First-principles data

crystal, space group, case, method, remark, result
La5Ru3Al2, I213, "Fe substituting for Ru, 1 in 12", GGA-PBEsol, "doubtful: the moment doesn't fit the electron count, so bands are partly filled on this k-mesh", cell spin magnetic moment 0.744 μ_B; largest local spin magnetic moment μ_spin 0.038 μ_B
CoPdNi2, I-4m2, -, GGA-PBEsol, without LO-TO splitting, maximum zone-center phonon frequency (no LO-TO splitting) 265 cm-1